Calculated properties

At the r²SCAN level, the (110) surface of Cr2GeO6 (space group P42/mnm) shows a surface energy γ of 1.0 J m-2.
At the r2SCANh level, Ti16Sn7O46(CO2) (space group C2/m) shows a formation enthalpy of -2.7 eV atom⁻¹.
According to r2SCAN+rVV10, the La6BiS4(023) surface (space group Cmcm) has an electron work function of 2.7 eV.
According to band alignment in G0W0 (on r2SCAN's bands), the (10-14) surface of LuGa(BO3)2 (space group R-3) has a G0W0 ionization potential of the most stable surface of 9.23 eV and an electron affinity χ at the G_0W_0 level of 1.27 eV.
At the r2SCAN+rVV10 level, Cd4Te2SeS (space group I-4) shows a total magnetic moment per atom of 0.0 μ_B/atom.
According to r2SCAN+rVV10, PaZr2 (space group P-6m2) has an atomic volume of 23 Å³ per atom.
According to r2SCANh, HfTi7O16 (space group Immm) has a total magnetic moment per atom of 0.0 μ_B/atom.
At the r2SCANh level, Zn16AsSe15 (space group Cm) shows a volumetric mass density of 5.26 g cm⁻³.
At the r²SCAN level, NiAuSb2 (space group P-3m1) shows a shear modulus of elasticity of 28 GPa and a modulus of elasticity in tension of 77 GPa.
According to HSE, YLF (LiYF4) has a total magnetic moment per atom of 0.0 μ_B/atom.
According to r²SCAN, MnAl3 (space group P-3m1) has an atomic volume of 15 Å³ per atom.
According to r²SCAN, Y6In3O (space group Cmc21) has a formation enthalpy of -1.0 eV atom⁻¹.
At the r²SCAN level, CaZn2 (space group P63/mmc) shows a formation enthalpy of -0.3 eV atom⁻¹. In the lab, CaZn2 (Imma) shows a formation enthalpy of -22.5 kcal/mol (298 K).
At the HSE level, orthorhombic LaScO3 shows a static relative permittivity of 28. In experiments on LaScO3 (Pnma), the static permittivity is 30 (298 K).
At the r²SCAN level, Sr2Ni9Sb (space group Cmmm) shows an atomic volume of 15 Å³ per atom.
At the r²SCAN level, Er4Cu5P7 (space group I-42m) shows a formation enthalpy of -0.9 eV atom⁻¹.